Calculated properties

the gas-phase dissociative ionization e⁻ + SnMe2(OH) → SnMe2⁺ + OH + 2 e⁻ | B2GP-PLYP-D3(BJ)//ωB97X-D3(BJ) (remark: not checked against measurements) | minimum energy thermochemically required for the reaction at 0 K 10.45 eV
electron-impact cracking of SiCl$_2$(PH$_3$) gas to SiCl$_2$⁺ + PH$_3$ + 2e⁻ | CCSD(T)//ωB97X-D3(BJ) (remark: not checked against measurements) | minimum energy thermochemically required for the reaction at 0 K 9.89 eV
gas-phase dissociative ionization e⁻ + PhNMe2 → Ph + NMe2⁺ + 2 e⁻, parent molecule: N,N-dimethylaniline | PBE0-D3(BJ)//ωB97X-D3(BJ) (remark: a ground state's spin is unsure; the ion is taken intact, though it has a lower isomer) | minimum energy thermochemically required for the reaction at 0 K 12.59 eV
gas-phase ion-pair formation e⁻ + SnH3Me → SnH2Me⁺ + H⁻ + e⁻ | r²SCAN-D4//ωB97X-D3(BJ) (remark: not checked against measurements) | minimum energy thermochemically required for the reaction at 0 K 9.66 eV